Computed values

ordered BaHf0.125Ti0.875O3 in I4mm by r2SCAN+U => net magnetic moment μ 0.00 μB per atom
barium yttrium oxide in Pnma by r2SCAN+rVV10 => net magnetic moment μ 0.00 μB per atom
InSb2Se in P4/mmm by PBEsol => net magnetic moment μ 0.00 μB per atom
calcium orthotellurate in R-3 by r2SCAN => net magnetic moment μ 0.00 μB per atom
Ca2Ni12P7 in P-6 by r2SCAN => net magnetic moment μ 0.00 μB per atom
NaRhBi in Pnma by r2SCAN => net magnetic moment μ 0.00 μB per atom
Li24PbMn3Cl32 in I4/mmm by r2SCAN+U (remark: the magnetic order is undecided) => net magnetic moment μ 0.08 μB per atom
Na2NiO2 in Cmc21 by r2SCAN+U => net magnetic moment μ 0.00 μB per atom
K2ZnGeH(SH)S3 in P-1 by r2SCAN => net magnetic moment μ 0.00 μB per atom
Cu3Ag4 in I4/mmm by r2SCAN => net magnetic moment μ 0.00 μB per atom
SrTi8Sn15O32 in Cm by r2SCANh => net magnetic moment μ 0.00 μB per atom
TmFe2Al in P6_3/mmc by r2SCAN (remark: 4f moments left out) => net magnetic moment μ 0.00 μB per atom
CaNiAl9 in P6_3/mmc by r2SCAN => net magnetic moment μ 0.00 μB per atom
SrSn3Se4 in Cmmm by r2SCAN+rVV10 => net magnetic moment μ 0.00 μB per atom
perovskite-type DyRh3B by r2SCAN (remark: 4f moments left out; the magnetic order is undecided) => net magnetic moment μ 0.11 μB per atom
YAlSiO5 in Pbam by r2SCAN => net magnetic moment μ 0.00 μB per atom
CuIn2PS2 in I-4m2 by HSE06 => net magnetic moment μ 0.00 μB per atom
Zr7TiV16O56 in R-3 by r2SCAN => net magnetic moment μ 0.00 μB per atom
Cd2As2O7 in C2/c by r2SCAN => net magnetic moment μ 0.00 μB per atom
Cr8HfMo7F48 in R-3 by r2SCAN+U (remark: the magnetic order is undecided) => net magnetic moment μ 0.06 μB per atom
Ge2SiS6 in C2/c by r2SCAN+rVV10 => net magnetic moment μ 0.00 μB per atom
CeCu4Si3 in P4/mmm by r2SCAN (remark: the magnetic order is undecided) => net magnetic moment μ 0.09 μB per atom
Ag8Mg3Ga4WF28 in Pm by r2SCAN => net magnetic moment μ 0.00 μB per atom
RuZnB in Fddd by r2SCAN+rVV10 => net magnetic moment μ 0.00 μB per atom